DFT results

According to r2SCAN+rVV10, the etch step (*Ge)2(*GeH)GeBr + Br2(g) → (*Ge)2GeBr2 + *GeHBr (Br2 breaking the Ge-Ge dimer bond) on Ge(100)-(2×1), with one H on each dimer atom (1.28 nm² cell) has a Δμ per cell along the outward normal (final minus initial surface, any gaseous product removed) of -0.18 e Å.

According to LAK on r2SCAN geometries, an O atom (bonded to 1 In and 3 Zn at 1.96 to 2.30 Å) in amorphous In-Ga-Zn-O (In:Ga:Zn = 2:1:3) (defect-free, quenched sample 4) (remark: such values missed their lab check; a learned potential made the glass) has a ¹⁷O QCC (C_Q) of 2.92 MHz.